* Al(111)/Bi₄O₇(100) interface, lattice match 2: r²SCAN+rVV10 (remark: this method failed a lab check: work of separation) work of separation 2.77 J/m²
* Pm-3m CoAl(100) on Fm-3m TiN(100): r²SCAN+rVV10 work of separation 3.42 J/m², shortest distance across 1.91 Å, contact potential 1.49 eV
* Ti₃InN(110)/KLuS₂(10-14) interface: r²SCAN+rVV10 (remark: this method failed a lab check: work of separation) work of separation 1.90 J/m²
* Sn(100)/NbTe₄(100) interface: r²SCAN+rVV10 work of separation 0.604 J/m², shortest distance across 3.01 Å, contact potential -0.922 eV
* tetragonal BaTiO₃(110)/CdTe(110) interface: r²SCAN+rVV10 work of separation 0.403 J/m², shortest distance across 2.20 Å
* KAs(001)/CuGaS₂(110) interface: r²SCAN+rVV10 work of separation 0.326 J/m², shortest distance across 3.03 Å, interface dipole -2.18 eV
* Ag(111)/BaNiO₃(10-10) interface: r²SCAN+rVV10 (remark: this method failed a lab check: work of separation) work of separation 0.556 J/m²
* LaSeF(10-10)/CaTe(100) interface: r²SCAN+rVV10 work of separation 0.424 J/m², shortest distance across 2.12 Å, interface dipole -0.208 eV
* RhSi(100)/GeSe(100) interface: r²SCAN+rVV10 (remark: this method failed a lab check: work of separation) work of separation 0.998 J/m²
* FeNi(100)/CrSb(10-10) interface, lattice match 2: r²SCAN+rVV10 work of separation 2.62 J/m², shortest distance across 2.37 Å, contact potential -0.560 eV
* Mg₂Ge(110)/Si(110) interface, lattice match 4: r²SCAN+rVV10 work of separation 1.92 J/m², shortest distance across 2.45 Å, interface dipole -1.13 eV
* Rh₂O₃(100)/Si(100) interface: r²SCAN+rVV10 work of separation 3.37 J/m², shortest distance across 1.65 Å, interface dipole 0.0896 eV
* Cmcm Sr2Ta2O7(010) on Pnma SnS(100): r²SCAN+rVV10 work of separation 0.392 J/m², shortest distance across 2.65 Å, interface dipole 0.0197 eV
* V₂GaC(0001)/Al(100) interface, lattice match 4: r²SCAN+rVV10 work of separation 4.15 J/m², shortest distance across 2.62 Å, contact potential 0.476 eV
* SiC₂N₄(100)/CdTe(100) interface, lattice match 2: r²SCAN+rVV10 work of separation 1.33 J/m², shortest distance across 2.33 Å, interface dipole 0.833 eV
* Ca₂Pt₃O₈(0001)/Rb₂Te(111) interface: r²SCAN+rVV10 work of separation 0.977 J/m², shortest distance across 2.87 Å, interface dipole -0.755 eV
* VB₂(10-12)/cubic CdSe(110) interface: r²SCAN+rVV10 (remark: this method failed a lab check: work of separation) work of separation 2.14 J/m²
* MgPd(100)/Cu₂CdGeS₄(010) interface: r²SCAN+rVV10 (remark: this method failed a lab check: work of separation) work of separation 1.30 J/m²
* R-3m YOF(0001) on R-3m AgScO2(01-12), fit 2: r²SCAN+rVV10 work of separation 0.749 J/m², shortest distance across 2.17 Å, interface dipole -0.0740 eV
* CuTe(001)/monoclinic Ga₂O₃(100) interface: r²SCAN+rVV10 (remark: this method failed a lab check: work of separation) work of separation 0.386 J/m²
* CaMg₂As₂(0001)/Cs₂ZrCl₆(111) interface: r²SCAN+rVV10 work of separation 0.328 J/m², shortest distance across 2.83 Å, interface dipole 0.458 eV
* LaSn₃(111)/Sn(101) interface: r²SCAN+rVV10 work of separation 1.19 J/m², shortest distance across 3.01 Å, contact potential -0.353 eV
* P-3m1 Ta2C(01-11) on P63/mmc TaS2(0001): r²SCAN+rVV10 work of separation 2.14 J/m², shortest distance across 2.44 Å, contact potential -1.58 eV
* CdTe(110)/BAs(110) interface: r²SCAN+rVV10 work of separation 0.727 J/m², shortest distance across 2.38 Å, interface dipole -0.739 eV
* I4/mmm HfH2(101) on P63/mmc Ru(10-10): r²SCAN+rVV10 work of separation 4.18 J/m², shortest distance across 1.74 Å, contact potential -0.995 eV
* ZnAs(100)/TmN(100) interface: r²SCAN+rVV10 work of separation 0.743 J/m², shortest distance across 1.97 Å, interface dipole 1.35 eV
* Mg₂Si(110)/NaI(110) interface: r²SCAN+rVV10 work of separation 0.668 J/m², shortest distance across 2.96 Å, interface dipole 1.31 eV
* TiSi₂(010) [Cmcm]/AgLaOS(001) interface: r²SCAN+rVV10 (remark: this method failed a lab check: work of separation) work of separation 2.05 J/m²
* MgO(100)/SnF₄(001) interface: r²SCAN+rVV10 work of separation 0.388 J/m², shortest distance across 2.20 Å, interface dipole -1.75 eV
* C2/c Nb2O5(111) on C2/c SrGeO3(10-1): r²SCAN+rVV10 work of separation 1.07 J/m², shortest distance across 1.93 Å, interface dipole 0.834 eV
* SrSb₂O₆(11-20)/rhombohedral Al₂O₃(01-12) interface, lattice match 2: r²SCAN+rVV10 work of separation 1.60 J/m², shortest distance across 1.80 Å, interface dipole 0.375 eV
* LuRh₂(110)/TaB₂(10-11) interface: r²SCAN+rVV10 work of separation 3.69 J/m², shortest distance across 2.07 Å, contact potential -0.155 eV